{"formula": "YCuPb5", "sg": "P4/mmm", "xc": "r2SCAN meta-GGA", "remark": "doubtful", "lowest zone-center optical phonon frequency (negative if imaginary) [cm-1]": 33.07}